DFT results

According to HSE06 ΔSCF on r2SCAN+rVV10 geometries, a surface O atom (bonded to H and Si, and to Hf of the adsorbate; 0.1 Å above the adsorbate-free surface's top heavy atom; one of 2 alike) beside intact adsorbed HfF4 on α-cristobalite SiO$_2$ (101) with silanol number α$_{OH}$ = 4.9 nm⁻² (single silanols) (coverage 0.61 per nm²) (remark: its lab check passed, but had no case like this) has a core-level O 1s binding energy (from the vacuum level of the adsorbate-free surface, calibrated to one measured line) of 539.70 eV and a core-level O 1s binding-energy shift (relative to the substrate's own line) of 1.75 eV.

At the HSE06 (relaxed in HSE06) level, a-In-Zn-O (In:Zn = 1:1) containing an F_i defect (at a site where it rests at charge -1 as a fluoride ion, with F bonded to Zn at 2.06 Å, In at 2.40 Å, In at 2.46 Å, Fermi level at the conduction band minimum, against ½F2) (remark: a learned potential made the glass; not checked against measurements; one site in one model) shows a formation energy (charge -1) of -2.80 eV.

According to RPBE on rescaled PBEsol geometries, the step edge parallel to [1$\bar{1}$0] between (110) terraces of W in No. 229 (unreconstructed, one layer high, from the vicinal (7 7 -2) surface with terraces 11.1 Å wide) (remark: such dipoles came out smaller than the few measured ones) has a step dipole moment per period (positive if it lowers the work function) of 0.381 D.

According to r2SCAN, an In atom (bonded to 6 O; 2.85 Å from the defect) at an O vacancy holding one H (charge +1; as H on metal; the missing O was bonded to 2 In and 2 Ga; nearest metals In at 2.2 Å, Ga at 2.4 Å, Ga at 2.4 Å, In at 2.8 Å and Ga at 3.4 Å) in amorphous In-Ga oxide (In:Ga = 1:1) (remark: not checked against measurements; a learned potential made the glass; without the cell's charged background, about 0.2 eV higher per unit of positive charge; with the core hole its sign may differ) has an initial-state In 1s binding-energy shift (relative to its element's mean in the defect-free film) of 0.19 eV and an initial-state In 1s binding-energy shift (relative to the same atom without the defect) of -0.07 eV.

At the LDA level, a bilayer of WSSe (Se-W-S from the bottom) on WSSe (S-W-Se from the bottom) sliding from AbA BaB to AbA CbC stacking (sites lettered from the bottom, anions in capitals) (remark: not checked against measurements) shows a lattice constant (fixed at the lone layer's) of 3.191 Å, a sliding barrier (out of AbA BaB stacking) of 42.33 meV per unit cell, a sliding barrier per area (out of AbA BaB stacking) of 4.801 meV/Å², a sliding barrier (out of AbA CbC stacking) of 0.58 meV per unit cell and a peak interlayer shear stress (out of AbA BaB stacking) of 914 MPa.

According to PBEsol, Y,Sc-codoped polar orthorhombic (Pca2_1) HfO$_2$ with Y on 6.25% and Sc on 6.25% of the cation sites and compensating vacancies on 3.12% of the O sites (stress-free, one quasi-random Hf28Y2Sc2O62 cell, single domain, axis 1 the long one and 3 along the polarization as counted from fluorite) (remark: not checked against measurements) has an elastic constant C44 of 77 GPa, an elastic constant C55 of 73 GPa and an elastic constant C66 of 106 GPa.

According to r2SCAN+rVV10, an M-phase (P21/c) ZrO$_2$ ($\bar{1}$11) film with 5 layers of metal ions and vacuum on both sides (at +3% biaxial strain, bare) (remark: the same calculation in HSE06 missed its lab check; the k-mesh can miss a band edge) has an ionisation energy (from the bulk band edge, mean of both faces) of 7.00 eV.

According to rev-vdW-DF2 with HSE06 band edges, a Cl interstitial defect in cubic Dy$_2$O$_3$ (with the pure elements as reservoirs) (remark: a lower state may be missing; the guest may have taken a host atom's site; the guest's 4f shell is frozen; not checked against measurements) has a formation energy with Fermi level in mid gap of 1.54 eV and a most stable charge with Fermi level in mid gap of -1 e.

According to ωB97M-V//ωB97X-D3(BJ), the gas-phase dissociative ionization e⁻ + Al(vinyl)Cl → AlCl + C2H3⁺ + 2 e⁻ (remark: not checked against measurements) has a thermochemical threshold energy at 0 K of 10.10 eV.

At the PBE0-D3(BJ)//ωB97X-D3(BJ) level, the gas-phase dissociation Hdmamp → dmamp + H (parent molecule: 1-dimethylamino-2-methyl-2-propanol, dmamp: 1-dimethylamino-2-methyl-2-propoxyl radical) (remark: not checked against measurements) shows a bond dissociation energy at 0 K of 4.21 eV.

According to scalar-relativistic r2SCAN, a free pair of neutral argon and selenium atoms (lowest electronic state found, the interaction energy over the bare nuclei's repulsion) (remark: not checked against measurements) has a screening function (1.1 Å apart) of 0.00946, a screening function (1.2 Å apart) of 0.00675, a screening function (1.3 Å apart) of 0.00477, a screening function (1.4 Å apart) of 0.00335, a screening function (1.5 Å apart) of 0.00235 and a screening function (1.6 Å apart) of 0.00166.

According to CCSD(T)//ωB97X-D3(BJ), the gas-phase dissociation cod → C8H11 (SMILES [CH]1/C=C\CC/C=C\C1) + H (parent molecule: 1,5-cyclooctadiene) (remark: not checked against measurements) has a bond dissociation energy at 0 K of 3.64 eV.

At the optB88-vdW//PBE0-D3(BJ) level, the gas-phase reaction Co(iPr-dad)2 → Co(CH3CH(CH3)NCHCHNCHCH3)(iPr-dad) + CH3 (iPr-dad: 1,4-diisopropyl-1,4-diazabutadiene) (remark: not checked against measurements) shows a reaction enthalpy at 298 K of 216.7 kJ/mol.

At the transition-state theory on optB88-vdW//r2SCAN+rVV10 (no better than guessing on published processes) level, the initial uptake of (tert-butylimido)tris(dimethylamido)tantalum after the inhibitor aniline (100 Pa; a full layer wherever it stays) on bare Ru(0001) versus amorphous SiO2 with 4.1 OH per nm² (precursor at 10 Pa) (remark: r2SCAN+rVV10 missed its lab check on sticking probabilities; first steps on ideal surfaces, not a film's selectivity; one patch of a glass that a learned potential made; the slab has a lower form; this approach missed its lab check on selectivity; uptake on Ru(0001) is rough) shows a log10 of the uptake rate on Ru(0001) over that on SiO2 (150 °C) of -4.6, a log10 of the uptake rate on Ru(0001) over that on SiO2 (250 °C) of -5.9 and a log10 of the uptake rate on Ru(0001) over that on SiO2 (350 °C) of -6.7.

At the harmonic transition-state theory on r2SCAN+rVV10//rev-vdW-DF2 level, the elementary step CH$_3$N(CH$_3$)CH$_2$CHN(CH$_2$)CH$_3$* → CH$_3$N(CH$_3$)CH$_2$CHN(CH)CH$_3$* + H* at the Al/Co-terminated (110) surface of CoAl (remark: the same calculation in rev-vdW-DF2 missed its lab check on barriers; the slab's lower magnetic state isn't used) shows a log10 of the forward rate constant in s⁻¹ (200 °C) of 10.5, a log10 of the forward rate constant in s⁻¹ (300 °C) of 11.1, a log10 of the forward rate constant in s⁻¹ (400 °C) of 11.5 and a log10 of the backward rate constant in s⁻¹ (300 °C, per site at unit coverages) of 4.2.

At the r2SCAN+rVV10 level, SiMe3F adsorbed on TiN(111), with a full layer of NH in the places of the next N (coverage 1.08 per nm², intact) (remark: not checked against measurements; an idealized termination) shows an adsorption energy (negative if bound) of -0.44 eV.

At the B3LYP-D4/C-PCM level, the second transition state in the aqueous cleavage of the Si-N bond of Si(OH)3-N(SiH3)2 (a cluster model of silicon nitride) by water (helped by ethylenediamine) (3 further explicit waters, etchant at 1 mol/L, associative path; at this point: H transfer) shows a Si-N distance (bond to the leaving group) of 1.988 Å and a magnitude of the imaginary frequency of 1125 cm-1.

At the B3LYP-D4/C-PCM with no outer waters level, [CuF$_4$]2- in aqueous media (square planar, doublet) shows a highest harmonic wavenumber of 452 cm-1.

According to ωB97M-V//ωB97X-D3(BJ), gaseous SnCl(OtBu) (name: (tert-butoxo)chlorotin) (remark: not checked against measurements) has an adiabatic electron affinity of 1.12 eV.

At the LAK on r2SCAN geometries level, an O atom (bonded to 4 Zn; 3.91 Å from the defect) at interstitial H (charge +1; as a hydroxyl; nearest metals Zn at 2.4 Å, Zn at 2.4 Å, Zn at 2.6 Å, Zn at 2.7 Å and Zn at 2.7 Å) in amorphous In-Zn-O with In:Zn = 1:5 (remark: such values missed their lab check; a learned potential made the glass) shows a quadrupole coupling C_Q of ¹⁷O of 1.07 MHz.

According to B2GP-PLYP-D3(BJ)//ωB97X-D3(BJ), the gas-phase dissociative ionization e⁻ + RhMeCl → RhMe⁺ + Cl + 2 e⁻ (remark: not checked against measurements; spin-contaminated) has a thermochemical threshold energy at 0 K of 11.30 eV.

At the r2SCAN+rVV10 level, a surface Rh atom (bonded to 9 Rh, and to O of the adsorbate; 0.1 Å above the adsorbate-free surface's top heavy atom) beside intact adsorbed SOCl2 on pristine Rh(111) (coverage 1.01 per nm²) (remark: at best metastable, as a reacted form is lower) shows a shortest bond length Rh-Rh of 2.64 Å, a longest bond length Rh-Rh of 2.74 Å and a bond length Rh-O (to the adsorbate) of 2.23 Å.

At the HSE06 on r2SCAN geometries level, an O atom (bonded to 3 In and 1 Zn; 3.20 Å from the defect) at an O vacancy (charge +2; the missing O was bonded to 1 In, 1 Ga and 1 Zn; nearest metals In at 1.7 Å, Zn at 2.1 Å, Zn at 3.0 Å, Ga at 3.1 Å and Ga at 3.4 Å) in amorphous InGaZnO4 (remark: such values missed their lab check; a learned potential made the glass; includes a lasting rearrangement of the glass) shows a quadrupole coupling C_Q of ¹⁷O of -2.00 MHz.

According to HSE06, a F–N defect pair (F$_{O}$–N$_{O}$) in cubic Y$_2$O$_3$ in No. 206 (in its lowest form at each charge) (remark: the pair may not be bound; an unsure charge correction; not checked against measurements) has a relaxation volume (charge +3, Fermi level at the valence band top) of 8.2 Å³ and a relaxation volume (charge +3, Fermi level at the conduction band bottom) of 22.1 Å³.

According to ωB97M-V//r2SCAN+rVV10, the ligand transfer F* + BCl3 → Cl* + BFCl2, which hands Cl to a top Al atom (originally bonded to 2 O and 2 F) on amorphous Al2O3 with 7.2 F per nm² (1.11 nm² cell) (remark: r2SCAN+rVV10 missed its lab check on barriers; a barrierless path may exist; a lower path may exist; one patch of a glass that a learned potential made; the surface is metastable, as it has a lower form) has an activation barrier (from the adsorbed state) of 0.20 eV, a transition-state energy (relative to the separated reactants) of -0.33 eV, a reverse barrier (from the adsorbed products) of 0.56 eV and an overall barrier (largest rise from any state to a later one, desorption included) of 0.49 eV.

At the LAK on r2SCAN geometries level, an O atom (bonded to 2 In and 2 Zn; 3.73 Å from the defect) at interstitial H (charge -1; as H on metal; nearest metals In at 1.8 Å, In at 2.1 Å, Zn at 2.6 Å, Ga at 3.1 Å and In at 3.2 Å) in amorphous mixed oxide of indium, gallium and zinc in the atomic proportions 3:1:2 (remark: such values missed their lab check; a learned potential made the glass; usually not the lowest form at this charge) shows a quadrupole coupling C_Q of ¹⁷O of 2.32 MHz.

At the a collision-limit estimate on ωB97M(2)//PBE0-D3(BJ) level, the gas-phase reaction ZrCl3(OSiH3) → ZrCl3 + OSiH3 (remark: not checked against measurements) shows a log10 of an upper bound on the high-pressure rate constant in s⁻¹ (200 °C) of -42.7, a log10 of an upper bound on the high-pressure rate constant in s⁻¹ (300 °C) of -32.0 and a log10 of an upper bound on the high-pressure rate constant in s⁻¹ (400 °C) of -24.5.

At the ωB97M(2)//PBE0-D3(BJ) level, the gas-phase reaction Rh(MeCp)(cod) + H2 → RhH(cod) + MeCpH (cod: 1,5-cyclooctadiene) (remark: not checked against measurements; far from the other functionals) shows a reaction enthalpy at 298 K of 243.0 kJ/mol.

According to ωB97M-V without VV10//ωB97X-D3(BJ), gaseous SiH2(NHtBu)2 (name: bis(tert-butylamino)silane (BTBAS)) (remark: not checked against measurements) has a mean static electronic polarizability of 21.2 Å³.

According to transition-state theory on r2SCAN+rVV10, the reaction H* + H* → H2(g) (recombinative desorption) with one atom from each of two neighbouring top atoms that aren't dimerised (SiH-H and GeH-H) on hydrogen-covered silicon (001) 2×1 surface (2.36 nm² cell) (remark: this method missed its lab check on barriers; a lower path may exist) has a log10 of the rate constant of crossing the barrier in s⁻¹ (400 °C) of -4.2, a log10 of the rate constant of crossing the barrier in s⁻¹ (600 °C) of -0.1, a log10 of the rate constant of crossing the barrier in s⁻¹ (800 °C) of 2.4 and a log10 of the rate constant of crossing the barrier in s⁻¹ (1000 °C) of 4.2.

At the LC-ωPBE-D3(BJ)/SMD//B3LYP-D4 level, the aqueous cleavage of the Ge-O bond of Ge(OH)3-OH by H2O2 (keeping its O-O bond) (3 further explicit waters, etchant at 1 mol/L, associative path) (remark: this method missed its lab check; in ωB97M-V/SMD it lies below a neighboring minimum, so is no barrier from that side) shows a Gibbs energy of the second transition state relative to the separated reactants (H transfer, 25 °C) of 51.8 kJ/mol.

At the a collision-limit estimate on ωB97M(2)//PBE0-D3(BJ) level, the gas-phase reaction Co(nacnac)2 → Co(nacnac) + nacnac (nacnac: N,N'-dimethyl-2,4-pentanediiminato) (remark: not checked against measurements) shows a log10 of an upper bound on the high-pressure rate constant in s⁻¹ (200 °C) of -24.0, a log10 of an upper bound on the high-pressure rate constant in s⁻¹ (300 °C) of -16.1 and a log10 of an upper bound on the high-pressure rate constant in s⁻¹ (400 °C) of -10.5.